Calculated properties

## TaMnBa2O6 (I4/mmm, no. 139)
r²SCAN+U results
formation energy per atom: -3.07 eV atom⁻¹

## Os2Re2ScB3C2 (P6_3/mmc, no. 194)
r²SCAN results
formation energy per atom: -0.33 eV atom⁻¹

## La2MnIrN4 (Pnma)
r²SCAN results
formation energy per atom: -0.97 eV atom⁻¹

## YTa3N6 (C2/m)
r²SCAN results
formation energy per atom: -1.32 eV atom⁻¹